DFT results

[DFT (r2SCAN)] Si(100)-(2×1), with one H on each dimer atom, then modified (H replaced by F: 0.8 per nm²), recoil ejection of SiF from the surface, kick along the outward normal to the group SiF as a whole, which has 3 Si-Si bonds to the surface and whose Si lies 1.51 Å below the highest atom, 1.18 nm² cell at 0 K (remark: on a coarse k-mesh that may miss the band edges): theoretical slab band gap before the recoil = 1.68 eV
[DFT (r2SCAN)] pristine NiO(100), recoil ejection of O from the surface, kick along the outward normal to the O atom, which has 5 O-Ni bonds to the surface and is outermost, 1.38 nm² cell at 0 K (remark: on a coarse k-mesh that may miss the band edges): theoretical slab band gap before the recoil = 1.68 eV